[r2SCAN ΔSCF on r2SCAN+rVV10 geometries] Ru(0001) with one fcc-bound H atom per top-layer Ru atom, surface Ru atom (bonded to 3 H and 9 Ru, and to Ga of the adsorbate; 0.1 Å above the adsorbate-free surface's top heavy atom) beside intact adsorbed GaCl3, θ = 0.99 nm⁻² (remark: its lab check passed, but had no case like this): Ru 3d5/2 core-level binding energy (CLBE, Fermi-level reference, aligned to one measured peak) = 279.77 eV, XPS chemical shift of Ru 3d5/2 from the substrate component = -0.23 eV, initial-state contribution to the Ru 3d5/2 core-level shift relative to the substrate peak = -0.27 eV, relaxation contribution to the Ru 3d5/2 chemical shift with respect to the substrate peak = 0.04 eV
[r2SCAN molecular dynamics] fluorinated monoclinic HfO2(-111), with 18.3 F per nm², one impact of a neutral 50 eV Ar atom, incident at 75° from the normal, on a line that passes 1.62 Å from F 0.6 Å above the top and 1.93 Å from F 1.8 Å above the top, slab at 0 K, depths below the host's highest atom, negative above it (remark: one trajectory, not a mean): projectile kinetic energy E_k at time 25.9 fs = 49.66 eV, projectile kinetic energy E_k at time 30.1 fs = 49.40 eV, projectile kinetic energy E_k at time 51.8 fs = 45.93 eV, projectile kinetic energy E_k at time 70.3 fs = 38.19 eV, projectile kinetic energy E_k at time 88.8 fs = 37.03 eV, projectile kinetic energy E_k at time 113 fs = 37.46 eV